[r2SCAN+rVV10] methylated a-SiO₂ slab modeling SiOCH, bearing 2.8 Si-CH₃ groups and 1.4 OH groups per nm², reaction O-H* + HfCpCl3 → O-HfCl3* + CpH (HfCpCl3 = trichloro(cyclopentadienyl)hafnium), slab cell with a surface area of 1.45 nm² (remark: one patch of a glass that a learned potential made; the slab may have a lower form): bond distance of the new Hf-O bond in the final state = 1.90 Å
[r2SCAN+rVV10] hydroxyl-terminated β-Ga₂O₃(010), 5.8 terminal OH and 5.8 bridging OH per nm², reaction O-H* + HfCl4 → O-HfCl3* + HCl (first ligand exchange), lateral cell area of 1.37 nm²: product-state bond length of the newly formed Hf–O bond = 1.88 Å
[r2SCAN+rVV10] hydroxylated m-HfO₂(-111) with 2.3 terminal and 2.3 bridging OH groups per nm², reaction O-Hf(NMe2)3* + H2O → O-Hf(NMe2)2(OH)* + HNMe2 (co-reactant's ligand exchange; following O-H* + Hf(NMe2)4 → O-Hf(NMe2)3* + HNMe2; the grafted Hf is bonded to two O of the surface), lateral cell area of 1.31 nm²: product-state bond length of the newly formed Hf–O bond = 1.94 Å
[r2SCAN+rVV10] hydroxylated m-ZrO₂(-111) with 4.5 bridging OH groups per nm², reaction O-Hf(NMe2)3* + H2O → O-Hf(NMe2)2(OH)* + HNMe2 (co-reactant's ligand exchange; following O-H* + Hf(NMe2)4 → O-Hf(NMe2)3* + HNMe2; the grafted Hf is bonded to two O of the surface), lateral cell area of 1.33 nm²: product-state bond length of the newly formed Hf–O bond = 1.95 Å